Calculated properties

Q: What does LDA give for BaCaLa [P4/nmm, #129] (remark: doubtful: it includes the strain energy of another functional's geometry)?
A: The formation energy per atom is 0.11 eV atom⁻¹.

Q: What does HSE06 give for Cu substituting for Au in La2AuGa7 [P-4m2] (1 in 4)?
A: The substitution energy E_sub is 0.51 eV.

Q: What does rev-vdW-DF2 give for the (110) MgPt8 surface [I4/mmm, #139] (5.9 Å thick film)?
A: The near-Fermi-level density of states (DOS, window half-width ≈ 0.2 eV) is 1.359 states/eV per atom.

Q: What does GGA-PBEsol give for Lu-site Ca in pyrochlore Lu2Sn2O7 (1 of 8 replaced)?
A: The substitution energy E_sub is 3.36 eV.

Task: estimate the LDA result for ordered SnSe0.25S0.75Te [Cm, #8].
Answer: near-Fermi-level density of states (DOS, window half-width ≈ 0.4 eV) 0.303 states/eV per atom

Task: estimate the GGA-PBEsol result for the (10-11) Nb7Fe6 mu phase surface (12.6 Å thick film).
Answer: work function φ 4.21 eV

Q: What does r²SCAN give for Pt-site Zn in RuRh2Pt [I4/mmm, #139] (20% Zn doping)?
A: The near-Fermi-level density of states (DOS, window half-width ≈ 0.4 eV) is 1.039 states/eV per atom.

Q: What does HSE06 give for O-site Br (4-fold site) in Ca2ZnO3 [Cmc21, #36] (1 of 24 replaced)?
A: The calculated largest spacing between adjacent energy levels near the Fermi level is 3.604 eV and the calculated ε(lowest unoccupied) − ε(highest occupied) is 0.000 eV.

Q: What does r2SCAN+D3(BJ)-ATM give for Ta substituting for Nb (next to 4 Nb and 12 V) in Nb3V8Mo [P3m1] (1 in 9)?
A: The near-Fermi-level density of states (DOS, window half-width ≈ 0.4 eV) is 0.811 states/eV per atom.

Task: estimate the GGA-PBEsol result for Cd substituting for Al (site 1 of 3) in InAl3N4 [R3m] (1 in 12) (remark: doubtful: the moment doesn't fit the electron count, so bands are partly filled on this k-mesh).
Answer: net spin magnetic moment per cell 0.625 Bohr magnetons and largest local magnetic moment (spin contribution) 0.138 Bohr magnetons

Q: What does PET-OMAD-S (machine-learned potential) give for Cd4Hg2S3Te3 [Cm, #8]?
A: The bulk modulus is 47 GPa.

Task: estimate the HSE06 result for the neutral Y vacancy in FrY2F7 [Cmmm, #65] (30-atom supercell).
Answer: mean radial displacement of the defect's first coordination shell (positive outward) 0.020 Å and maximum change in position of a host atom 0.606 Å